{"formula": "OH-terminated α-cristobalite SiO2(101) with 4.9 OH nm⁻² as single silanols", "case": "reaction O-BH2* + H2O → O-BH(OH)* + H2 (co-reactant's ligand exchange; following O-H* + BH3 → O-BH2* + H2; the grafted B is bonded to one O of the surface), 1.63 nm² cell", "xc": "RPBE//r²SCAN+rVV10", "remark": "not checked against measurements", "energy of adsorption of the unreacted species (exothermic taken as negative) [eV]": -0.47, "final-state energy with the by-product desorbed, referenced to the isolated reactants [eV]": -1.20, "ΔE from infinitely separated reactants to infinitely separated products for the best of the sites tested [eV]": -1.28, "energy change on going from infinitely separated reactants to surface-bound products, before any desorb [eV]": -1.16, "energy required to desorb the gaseous product [eV]": -0.04}
{"formula": "SiF2I2 adsorbed on the Co/Si-terminated CoSi2(110) surface", "xc": "rev-vdW-DF2", "remark": "this method missed its lab check on binding energies", "harmonic free energy of adsorption at 10 Pa and 200 °C [eV]": 0.49, "harmonic free energy of adsorption at 10 Pa and 300 °C [eV]": 0.75, "harmonic free energy of adsorption at 10 Pa and 400 °C [eV]": 1.01}
{"formula": "reaction EtCpH* → (EtCp)* + H* on Al-terminated NiAl(100)", "case": "EtCpH: 1-ethylcyclopentadiene", "xc": "RPBE//rev-vdW-DF2", "forward activation barrier from the adsorbed reactant [eV]": 0.81, "transition-state energy relative to the gas-phase reactant [eV]": -0.49}
{"formula": "GaAs", "case": "Ga–B defect pair (Ga_As–B_Ga), charge +1, spin 1/2, about Cs symmetry, nucleus: B with 1 Ga at 2.09 Å and 3 As at 2.14 to 2.16 Å, part of the defect, 2.09 Å from the atom with the most spin", "xc": "HSE06", "remark": "probably depends on the cell's size", "¹¹B quadrupolar coupling constant CQ [MHz]": -0.98, "asymmetry of the EFG tensor": 0.14, "local spin population from Voronoi analysis [electrons]": -0.007, "s-orbital spin population in the atom's PAW sphere [electrons]": -0.003, "spin-up minus spin-down p occupation in the atom's PAW sphere [electrons]": -0.007}
{"formula": "YAl3N4", "sg": "Cm", "case": "interstitial O, an ordered alloy", "xc": "DD-RSH-CAM", "remark": "a lower state may be missing; not converged with the cell's size; this method missed its lab check", "trap level Et − Ev (2+/0) [eV]": 1.28, "trap depth Ec − Et (2+/0) [eV]": 2.97}
{"formula": "non-crystalline In-Ga oxide of metal composition In:Ga = 1:5", "case": "In atom (bonded to 5 O; 3.66 Å from the defect) at an O vacancy (charge +2; the missing O was bonded to 1 In and 2 Ga; nearest metals Ga at 1.9 Å, In at 2.2 Å, Ga at 2.3 Å, Ga at 3.2 Å and Ga at 3.3 Å)", "xc": "LAK on r²SCAN geometries", "remark": "such values missed their lab check, which had only other elements; a learned potential made the glass", "¹¹⁵In quadrupolar coupling constant C_Q [MHz]": 211}
{"formula": "N2H4 adsorbed on Ru(0001) precovered with 2.9 PF3 per nm²", "case": "1.02 nm² cell", "xc": "optB88-vdW//rev-vdW-DF2", "remark": "the same calculation in rev-vdW-DF2 missed its lab check on clean surfaces", "E_ads (negative if bound) [eV]": -2.02, "ΔE_ads relative to the clean surface (positive = weaker adsorption) [eV]": -0.34}
{"formula": "one F atom on free-standing monolayer h-BN with a 21.8° tilt boundary of pentagons and heptagons, with B-B bonds", "case": "the relaxed defect's two sides differ, and one is called the upper", "xc": "transition-state theory on r²SCAN+rVV10", "remark": "not checked against measurements; bonds of the sheet break open; rough, by a factor of ten or more; no tunnelling", "base-10 log of the rate constant for penetrating the sheet in s⁻¹, from the site reached on landing from above, at 25 °C": -44.2, "log10 of the prefactor for crossing the barrier through the sheet in s⁻¹ (from where it lands from above, 25 °C)": 12.1, "base-10 log of the rate constant for penetrating the sheet in s⁻¹, from the site reached on landing from above, at 400 °C": -12.7, "log10 of the prefactor for crossing the barrier through the sheet in s⁻¹ (from where it lands from above, 400 °C)": 12.3}
{"formula": "Ga DB (Sb_2O back-bonded) near Al2O3/GaSb(001) with Ga termination", "case": "0.2 Å into the GaSb from interface 1, the upper cation-terminated (001) face of GaSb against Al2O3, total charge 0, reaction: Ga• + HF → Ga-F + H", "xc": "r²SCAN+rVV10", "remark": "one path at one site in one model; the released atom ends up bonded, not free; an end point may not be fully relaxed; the path dips below its end; the products have a lower arrangement; not checked against measurements", "EFS − E(DB⁰) − E(HF, gas) [eV]": -0.55}
{"formula": "Zn-doped Σ7 (321)[-111] symmetric tilt grain boundary in fcc Rh", "case": "substituting for Rh 0.5 Å from the boundary plane, one solute atom per 0.81 nm²", "xc": "r2SCAN", "remark": "this method missed its lab check", "energy change on moving the solute from a substitutional site in bulk Rh to the segregation site [eV]": -0.14}
{"formula": "aqueous [Ge(C3H4O3)(OH)4]²⁻", "case": "octahedral, singlet, ligand bound by 1 alcohol O and 1 carboxyl O; ligand, in any protonation state: L-lactate", "xc": "ωB97M-V/SMD//B3LYP-D4 with 12 explicit outer waters", "Σq_IAO(outer H2O) [e]": -0.71}
{"formula": "Te-doped diamond (Fd-3m) with [Te] = 1.4×10²¹ cm⁻³ (0.781 at.% on C sites)", "case": "periodic array of neutral dopants, at the undoped r2SCAN lattice, site symmetry 3m, no spin-orbit coupling", "xc": "r2SCAN", "remark": "not checked against measurements; another form is close in energy, and other methods may prefer it; the conduction band edge is ill-defined", "doping-induced shift of the lowest level of the split conduction band edge [eV]": -0.685, "Bloch spectral weight of the lowest-lying level of the split CB edge [%]": 25, "shift with doping of the next-to-lowest level of the split conduction band minimum (CBM) [eV]": -0.081, "spectral weight of the second-lowest CBM-derived level [%]": 50, "ΔE on doping (3rd-lowest sublevel of the split CB edge) [eV]": 0.160, "spectral weight of level 3 (third-lowest in energy) of the split conduction band edge [%]": 20}